DFT results

crystal	symmetry	theory	D(EF) [per eV per atom]
AgZn7Ga4	P-3m1	DFT (r2SCAN)	0.28